DFT results

r2SCAN+D3(BJ) predicts that Nb2Pt2S7Br (space group P3m1, no. 156) (middle pair) has a lattice constant a of 7.010 Å, a lattice constant c of 11.13 Å and a shortest distance between the two Br atoms of 4.872 Å.

r2SCAN predicts that C substituting for N (site 1 of 2) in Ti2NbMo3N6 (space group R3) (1 in 24) has a lattice constant a of 4.968 Å, a lattice constant c of 16.87 Å, a mean distance from the doped site to its 6 nearest neighbours of 2.168 Å and a change in volume per atom of 0.266 %.

r2SCAN gives Ti6TaSiC4 (space group P-6m2) a lattice constant a of 3.044 Å and a lattice constant c of 18.66 Å.

r2SCAN predicts that a Bi substitutional on As (6-fold site) in La2PtAs2 (space group P6_3/mmc, no. 194) (1 in 12) has a lattice constant a of 4.395 Å, a lattice constant c of 15.43 Å, a mean distance from the doped site to its 6 nearest neighbours of 3.255 Å and a change in volume per atom of 1.402 %.

r2SCAN gives Cd substituting for Ga (5-fold site) in Ba2Zn4Ga3Ge (space group C222) (1 in 9) a lattice constant a of 6.377 Å, a lattice constant b of 6.385 Å, a lattice constant c of 10.90 Å, a mean distance from the doped site to its 5 nearest neighbours of 2.840 Å and a change in volume per atom of 1.341 %.

r2SCAN gives Rb3ZnH5 (space group I4/mcm, no. 140) a lattice constant a of 7.833 Å and a lattice constant c of 11.62 Å.

r2SCAN+D3(BJ) gives a P substitutional on Se (site 1 of 4) in HfPt4S2Se8 (space group P-3m1, no. 164) (12.5% P) a lattice constant a of 3.675 Å, a lattice constant c of 26.62 Å, a mean distance from the doped site to its 3 nearest neighbours of 2.585 Å and a change in volume per atom of -3.506 %.

r2SCAN gives PtAu8Ag6 (space group R-3, no. 148) a lattice constant a of 7.238 Å, a lattice constant c of 17.52 Å, a density of 15.15 g/cm³, a mean distance to the nearest neighbour of 2.776 Å and a shortest distance between two atoms of 2.769 Å.